Simulation summary

Formula; Space group; System; Method; Remark; Result
V2WB6(10-10) surface; P6/mmm, hexagonal; 9.0 Å film; MACE-MPA-0 (machine-learned potential); -; surface energy γ 3.05 J/m^2
Al4Se5S; Cm; -; PET-OMat-S+D3(BJ) (machine-learned potential); -; incompressibility 37 GPa
RbScO2; -; thin film exposing the (110) face, about 10 Å thick (on the ordered crystal's own axes), with Na for the outermost Rb; DFT-HSE06; -; theoretical minimum vertical band gap 4.168 eV
Ba4Cu3O6Se; Im-3m, cubic; neutral Ar in an interstitial position (Ar_i), 28-atom cell; DFT-r2SCAN; -; largest displacement of a host atom 0.824 Å
Cd5HgS4Se2; P3m1, trigonal; neutral vacant S site (VS) (site 4 of 4), 36-atom cell, from the pure elements; DFT-HSE06; doubtful: it includes the strain energy of another functional's geometry; formation enthalpy 3.11 eV
TiTaNbRh; P4mm, tetragonal; substitutional Au on the Rh site (AuRh), 25% Au; DFT-PBEsol; -; electronic DOS in a window of about ±0.4 eV centered on the Fermi energy 0.839 states/eV per atom
Ti8Sn; I4/mmm, tetragonal; neutral Sn-on-Ti antisite defect (SnTi) (next to 1 Sn and 11 Ti), 27-atom cell, Ti-rich; DFT-HSE06; doubtful: it includes the strain energy of another functional's geometry; formation enthalpy 0.16 eV
CoCuAu4Sn8; P-1; -; DFT-r2SCAN; -; "electronic DOS in a window of about ±0.4 eV centered on the Fermi energy 0.399 states/eV per atom; formation energy referenced to the C2/m phases of CoAu2Sn4 and CuAu2Sn4 -2.491 meV/atom"